Computed values

At the PBEsol level, YSc2InN4(100) (No. 119) (thickness t = 4.6 Å) shows a surface energy per unit area of 1.0 J/m².
According to PBE, γ-TiCu(001) (No. 129) (thickness t = 11.7 Å) (remark: doubtful: it includes the strain energy of another functional's geometry) has a surface energy per unit area of 2.5 J/m².
According to WC, zinc-blende AlP(110) (No. 216) (thickness t = 5.8 Å) (remark: doubtful: it includes the strain energy of another functional's geometry) has a surface energy per unit area of 1.0 J/m².
According to PET-OMat-S (machine-learned potential), GeSb2Te4(10-11) (No. 166) (thickness t = 7.3 Å) has a surface energy per unit area of 0.2 J/m².
At the PBE level, IrCoSi2(010) (No. 26) (thickness t = 18.6 Å) shows a surface energy per unit area of 2.7 J/m².
According to r2SCAN+D3(BJ), In2GaAsP2(010) (No. 9) (thickness t = 18.5 Å) has a surface energy per unit area of 0.8 J/m².
According to PBE, MnP-type ZrTe(100) (thickness t = 14.8 Å) has a surface energy per unit area of 1.3 J/m².
According to SevenNet-l3i5 (machine-learned potential), the (111) surface of K (Im-3m) (7.5 Å film) has a surface energy per unit area of 0.0 J/m². Measurements on K (Im-3m) find a mean surface energy of 0.12 J/m².